Simulation summary

With PBE0-D3(BJ)/SMD//B3LYP-D4 with 12 explicit outer waters, we obtain for the aqueous reaction [In(C4H4O6)(H2O)4]+ + H2O ⇄ [In(C4H4O6)(OH)(H2O)4] + H+ (ligand, in any protonation state: L-tartrate) (remark: the same calculation in ωB97M-V/SMD missed its lab check; the method's mean absolute error on like measurements is 2.2 log units) a pK_a at 25 °C of 0.3. With r2SCAN-D4/SMD//B3LYP-D4 with no outer waters and a literature proton hydration energy, we obtain for the aqueous equilibrium [Cr(C2H4NO2)(H2O)4]²⁺ ⇌ [Cr(C2H4NO2)(OH)(H2O)3]⁺ + H⁺ (ligand, in any protonation state: glycinate) (remark: the same calculation in ωB97M-V/SMD missed its lab check; the method's mean absolute error on like measurements is 4.0 log units) a pK_a at 25 °C of 0.7. Calculations on H⁺ release from aqueous [Co(C3H2O4)(H2O)4]⁺ to form dissolved [Co(C3H2O4)(OH)(H2O)3] (ligand, in any protonation state: malonate) with PBE0-D3(BJ)/SMD//B3LYP-D4 with 12 explicit outer waters (remark: the same calculation in ωB97M-V/SMD missed its lab check; the method's mean absolute error on like measurements is 2.2 log units; a structure keeps a stray imaginary mode) yield a pK_a at 25 °C of 5.2. Calculations on the formation of the [WO2(H2PO4)2(OH)(H2O)]⁻ anion by H⁺ release from aqueous [WO(H2PO4)2(OH)2(H2O)] (ligand, in any protonation state: phosphate) with PBE0-D3(BJ)/SMD//B3LYP-D4 with no outer waters and a literature proton hydration energy (remark: the same calculation in ωB97M-V/SMD missed its lab check; the method's mean absolute error on like measurements is 4.1 log units) yield a pK_a at 25 °C of -3.4. Calculations on the aqueous equilibrium [Bi(C2H8NO)(OH)(H2O)5]³⁺ ⇌ [Bi(C2H7NO)(OH)(H2O)3]²⁺ + 2 H2O + H⁺ (ligand, in any protonation state: ethanolamine) with ωB97M-V/SMD//B3LYP-D4 with 12 explicit outer waters plus a DLPNO-CCSD(T) correction found without them (remark: the same calculation in ωB97M-V/SMD missed its lab check; the method's mean absolute error on like measurements is 1.9 log units) yield a pK_a at 25 °C of 0.6. With ωB97M-V/C-PCM//B3LYP-D4 with no outer waters and a literature proton hydration energy, we obtain for the aqueous reaction [Sc(SO4)(H2O)5]+ + H2O ⇄ [Sc(SO4)(OH)(H2O)5] + H+ (ligand, in any protonation state: sulfate) (remark: the same calculation in ωB97M-V/SMD missed its lab check) a pK_a at 25 °C of 1.6. Calculations on the formation of the [Au(C3H3O4)(OH)]⁻ anion by H⁺ release from aqueous [Au(C3H3O4)(H2O)] (ligand, in any protonation state: malonate) with DLPNO-CCSD(T)/CBS//B3LYP-D4 plus ωB97M-V/SMD solvation with no outer waters and a literature proton hydration energy (remark: the same calculation in ωB97M-V/SMD missed its lab check; the method's mean absolute error on like measurements is 4.4 log units) yield a pK_a at 25 °C of 5.0. Calculations on the aqueous equilibrium [Zr(C2H4NO2)2(OH)2(H2O)] ⇌ [Zr(C2H4NO2)2(OH)3]⁻ + H⁺ (ligand, in any protonation state: glycinate) with PBE0-D3(BJ)/SMD//B3LYP-D4 with no outer waters and a literature proton hydration energy (remark: the same calculation in ωB97M-V/SMD missed its lab check; the method's mean absolute error on like measurements is 4.1 log units) yield a pK_a at 25 °C of 7.7. With r2SCAN-D4/SMD//B3LYP-D4 with no outer waters and a literature proton hydration energy, we obtain for the formation of the [La(C2H4O7P2)(H2O)5]⁻ anion by H⁺ release from aqueous [La(C2H5O7P2)(H2O)5] (ligand, in any protonation state: 1-hydroxyethane-1,1-diphosphonate) (remark: the same calculation in ωB97M-V/SMD missed its lab check; the method's mean absolute error on like measurements is 4.0 log units) a pK_a at 25 °C of 10.4. Calculations on the formation of neutral [La(HO2)2(OH)(H2O)3] plus H2O and H⁺ from the [La(HO2)2(H2O)5]⁺ cation in water (ligand, in any protonation state: peroxide) with ωB97M-V/C-PCM//B3LYP-D4 with no outer waters and a literature proton hydration energy (remark: the same calculation in ωB97M-V/SMD missed its lab check) yield a pK_a at 25 °C of 13.7. Calculations on the aqueous speciation reaction [TiO(H3SiO4)2(H2O)2] + H2O = [Ti(H3SiO4)2(OH)3(H2O)]^- + H^+ (ligand, in any protonation state: silicate) with ωB97M-V/SMD//B3LYP-D4 with 12 explicit outer waters (remark: this method missed its lab check; the method's mean absolute error on like measurements is 1.6 log units) yield a pK_a at 25 °C of 8.2 and a Δ_rG° at 25 °C of 46.8 kJ/mol. Calculations on H⁺ release from aqueous [Hg(HSO4)(H2O)5]⁺ to form dissolved [Hg(SO4)(H2O)5] (ligand, in any protonation state: sulfate) with ωB97M-V/SMD//B3LYP-D4 with 12 explicit outer waters plus a DLPNO-CCSD(T) correction found without them (remark: the same calculation in ωB97M-V/SMD missed its lab check; the method's mean absolute error on like measurements is 1.9 log units) yield a pK_a at 25 °C of -0.9. Calculations on the formation of neutral [Pd(C2O4)(H2O)2] plus H2O and H⁺ from the [Pd(C2HO4)(H2O)3]⁺ cation in water (ligand, in any protonation state: oxalate) with r2SCAN-D4/SMD//B3LYP-D4 with 12 explicit outer waters (remark: the same calculation in ωB97M-V/SMD missed its lab check; the method's mean absolute error on like measurements is 2.6 log units) yield a pK_a at 25 °C of -4.7. With LC-ωPBE-D3(BJ)/SMD//B3LYP-D4 with no outer waters and a literature proton hydration energy, we obtain for the reaction [Pb(C5H7O2)(H2O)3]⁺ ⇌ [Pb(C5H7O2)(OH)] + 2 H2O + H⁺ in aqueous solution (ligand, in any protonation state: acetylacetonate) (remark: the same calculation in ωB97M-V/SMD missed its lab check; the method's mean absolute error on like measurements is 4.1 log units) a pK_a at 25 °C of 7.6. Calculations on the aqueous-phase deprotonation reaction [Co(CH2N5)(H2O)5]²⁺ → [Co(CH2N5)(OH)(H2O)4]⁺ + H⁺ (ligand, in any protonation state: 5-aminotetrazolate) with ωB97M-V/SMD//B3LYP-D4 with 12 explicit outer waters (remark: this method missed its lab check; the method's mean absolute error on like measurements is 1.6 log units; a ligand is largely a radical, so the oxidation state is only formal) yield a pK_a at 25 °C of 6.2 and a Δ_rG° at 25 °C of 35.2 kJ/mol. Calculations on the acid dissociation [La(C6H5O2)(H2O)8]²⁺ ⇌ [La(C6H4O2)(H2O)7]⁺ + H2O + H⁺ in water (ligand, in any protonation state: catecholate) with ωB97M-V/C-PCM//B3LYP-D4 with no outer waters and a literature proton hydration energy (remark: the same calculation in ωB97M-V/SMD missed its lab check) yield a pK_a at 25 °C of 2.0.